First-principles data

Formula & Case & Functional & Remark & Result \\
\hline
Mg_W substitutional defect in amorphous W$_{50}$Si$_{20}$N$_{30}$ & sample mean, one value per site & RPBE on r2SCAN geometries & not checked against measurements; a learned potential made the glass; other atoms move most in some hops; some hops end in hardly any well; sites were chosen for an easy hop of the host's atom & barrier to hop into a neighbouring W vacancy 0.31 eV \\
Ga_W substitutional defect in amorphous W$_{39}$Si$_{23}$N$_{38}$ & sample mean, one value per site & r²SCAN & not checked against measurements; a learned potential made the glass; some hops don't start from their lowest state; some hops end in hardly any well; sites were chosen for an easy hop of the host's atom & barrier to hop into a neighbouring W vacancy 0.40 eV; activation energy of the vacancy hop relative to W's own (barrier difference less binding) -1.49 eV \\